Q: What does r2SCANh give for HgWO4 in Pnc2?
A: The energy of formation is -1.63 eV per atom.
Experiment gives HgWO4 (C2/c) a formation enthalpy of -937 kJ/mol (298 K).

Task: estimate the GGA-PBEsol result for AgCsF5 in P2_1.
Answer: energy of formation -1.52 eV per atom

Q: What does r²SCAN give for iron(II) sulphate (FeSO4) in I4_1/amd?
A: The energy of formation is -1.38 eV per atom.
When FeSO4 (phase not stated) is measured, the formation enthalpy is -928.4 kJ/mol, or -1.604 eV/atom (298 K).

Q: What does GGA-PBE give for Al3MnY3Ge2 in P-62m?
A: The energy of formation is -0.65 eV per atom.